compound; case; theory; remark; result
perovskite BaTiO3 with 2 Sr for Ba and 2 Zr for Ti in 8 formula units; one quasi-random cell, stress-free, space group Cm; r2SCAN+rVV10; not checked against measurements; "⟨Sr–X⟩ bond length 2.797 angstrom; shortest bond distance involving strontium 2.668 angstrom; Sr-site ECoN 11.3; maximum atomic displacement of Sr relative to its ideal position 0.20 angstrom; ⟨Ba–X⟩ bond length 2.863 angstrom; shortest bond distance involving barium 2.773 angstrom"
perovskite SrZrO3 with 4 Sn for Zr in 8 formula units; one quasi-random cell, stress-free, space group P-1; r2SCAN+rVV10; not checked against measurements; "⟨Sr–X⟩ bond length 2.683 angstrom; shortest bond distance involving strontium 2.503 angstrom; Sr-site ECoN 8.2; maximum atomic displacement of Sr relative to its ideal position 0.19 angstrom; ⟨Zr–X⟩ bond length 2.086 angstrom; shortest bond distance involving zirconium 2.076 angstrom"